First-principles data

Task: estimate the DD-r2SCAN result for Sr on Hf's site next to interstitial Cu in monoclinic HfO2 (P21/c) (in its lowest form at each charge) (remark: the supercell may bias an open shell's anisotropy; not checked against measurements).
Answer: slope of the defect formation energy versus biaxial strain in the (001) plane (tensile positive) for charge state 0 -383 meV/% and formation energy change per unit tensile strain under [100] uniaxial stress, defect charge 0 -206 meV/%

Q: What does DFT-HSE06 give for a pair made of Fe incorporated on the Ga sublattice and S incorporated on the O sublattice (FeGa–SO) in β-Ga2O3 (C2/m) (most stable configuration of each charge state) (remark: the supercell may bias an open shell's anisotropy; not checked against measurements)?
A: The biaxial strain coefficient of the formation energy ((001) plane, tensile strain positive) in charge state -1, Fermi energy at the valence-band maximum is -177 meV/% and the linear coefficient of E_f(ε) for uniaxial stress in the [100] direction, ε > 0 in tension, charge state -1, εF at the VBM is -14 meV/%.

Q: What does DD-r2SCAN give for a pair made of Al incorporated on the Si sublattice and B incorporated on the Si sublattice (AlSi–BSi) in low quartz (SiO2) (most stable configuration of each charge state) (remark: the supercell may bias an open shell's anisotropy; not checked against measurements)?
A: The biaxial strain coefficient of the formation energy ((001) plane, tensile strain positive) in charge state -1, Fermi energy at the valence-band maximum is -5 meV/%, the strain derivative of the defect formation energy for uniaxial stress along [100] (tensile strain positive), charge state -1, EF at the VBM, minimum over defect orientations is -34 meV/% and the maximum strain derivative of the defect formation energy over orientations, uniaxial tension along [100], charge state -1, Fermi level at the VBM is 32 meV/%.